Simulation summary

tetragonal CoNiSi4 (P4/mmm, #123), substitutional Pt impurity at the Ni site, on 1 of 4 sublattice sites by r²SCAN → substitution energy 0.19 eV
hexagonal TaNbCP (P-6m2, #187), (11-20) facet, 8.1 Å thick film by GGA-PBE (remark: doubtful: the cells may differ in a second way, such as a distortion that only some of them made, so their differences needn't come from the stated change) → density of states within about 0.2 eV of the Fermi level 0.395 states/eV per atom
monoclinic Sn3GeO8 (P2/m, #10), neutral O vacancy (site 1 of 4), 24 atoms per supercell, pure elements as reference by GGA-PBEsol → defect formation energy 4.18 eV
CuAu-ordered InGaSb2 (P-4m2, #115), neutral Ga antisite on the Sb site, 32 atoms per supercell, pure elements as reference by r2SCAN+D4 (remark: doubtful: it includes the strain energy of another functional's geometry) → defect formation energy 1.56 eV